Hf4Be2GeSiTe2 (Imm2) by r²SCAN+rVV10, harmonic -> RMS displacement of Ge along one axis at 298 K (r2SCAN+rVV10) 0.062 angstrom